DFT results

KTaSiS5 [P-1, No. 2] was studied in r2SCAN meta-GGA, where its electron density-of-states effective mass equals 1.5 m_0, its effective density of states in the conduction band at 300 K equals 4.5e+19 cm⁻³, its energy separation between the two lowest conduction bands equals 0.89 eV, its hole effective mass equals 1.2 m_0, its density of states effective mass of holes equals 3.4 m_0 and its effective density of states at the valence band edge at 300 K equals 1.6e+20 cm⁻³.
Lu6NpO12 [R-3, No. 148] was studied in r2SCAN meta-GGA, where its electron density-of-states effective mass equals 24 m_0, its effective density of states in the conduction band at 300 K equals 3e+21 cm⁻³, its energy of the next same-spin conduction band above the lowest conduction band equals 0.00 eV, its energy separation to the opposite-spin conduction band minimum equals 0.08 eV, its density of states effective mass of holes equals 18 m_0 and its effective density of states at the valence band edge at 300 K equals 2e+21 cm⁻³.